Computed values

Within DFT-HSE06, InAl2As3 (Imm2) is found to have a theoretical smallest valence-to-conduction band separation at the same k-point of 1.89 eV and a mass per unit volume of 4.43 g/cm^3.